Calculated properties

| compound | symmetry | case | method | remark | result |
|---|---|---|---|---|---|
| N adsorbed on clean Al(111), coverage 10.9 nm⁻² | - | reaction N(g) → N(surface), surface area of 0.83 nm² per cell | rev-vdW-DF2//r²SCAN+rVV10 | r2SCAN+rVV10 missed its lab check; a rebuilt layer, which a real surface needn't reach | ΔE_r averaged over coverage from 0 to this value -7.04 eV |
| threefold-coordinated Si with two O and one Si neighbours and an unpaired dangling bond, near the SiO₂/Si(110) interface | - | 1.4 Å into the amorphous SiO2 from interface 1, total charge 0, reaction: Si• + H2O → Si-OH + H | RPBE | one path at one site in one model; the released atom ends up bonded, not free; an end point may not be fully relaxed; more than one step, with one saddle converged; not checked against measurements | apparent reaction barrier measured from the isolated neutral dangling bond and gaseous H₂O 0.85 eV |
| Ti₂AlC | P6₃/mmc | Cu-on-Ti substitution (Cu_Ti) | PBEsol on r²SCAN geometries | not checked against measurements | solution energy of Cu relative to bulk Cu and bulk Ti 3.29 eV |
| HfO₂, tetragonal, S.G. P42/nmc, cation sites 6.25% Sc and 6.25% Nb | - | cell and ions relaxed to zero stress, single Hf₂₈Sc₂Nb₂O₆₄ SQS cell | LDA | not checked against measurements | short lattice constant of the pseudocubic cell 5.005 angstrom; second-longest pseudocubic lattice parameter 5.008 angstrom; pseudocubic long-axis length 5.112 angstrom |